With DD-PBE0, we obtain for H_O (one H on an O site) in amorphous Ga2O3 (mean over sites) (remark: a learned potential made the glass; not checked against measurements) a reaction energy per H of filling the vacancy from H2 gas (negative if favourable) (charge 0 when empty and +1 when filled, Fermi level at the conduction band minimum) of 0.74 eV and a reaction energy per H of filling the vacancy from H2 gas (negative if favourable) (charge +2 when empty and +1 when filled, Fermi level at the conduction band minimum) of -1.82 eV.